PBEsol on HSE06 geometries run on monoclinic zirconium oxide, Ga_Zr-Sc_Zr, charge -1, spin 1/2, about C1 symmetry, nucleus: Zr with 7 O at 2.05 to 2.29 Å, 4.75 Å from the atom with the most spin (remark: this charge is never the stable one; the isotropic part is numerically unsure by about 3 MHz; the isotropic part lacks core polarization) finished: isotropic ⁹¹Zr hyperfine coupling a = 0.71 MHz
HSE06 run on HfZrO4 (Pc), La on Hf's site, polar orthorhombic phase, Hf and Zr in alternate (001) planes, charge +1, spin 1, about C1 symmetry, nucleus: Zr with 7 O at 2.03 to 2.28 Å, 8.3 Å from the atom with the most spin (remark: a lower, rearranged state exists; the defect's images may have set the spin's place; the isotropic part is numerically unsure by about 3 MHz; the isotropic part lacks core polarization) finished: isotropic ⁹¹Zr hyperfine coupling a = -7.18 MHz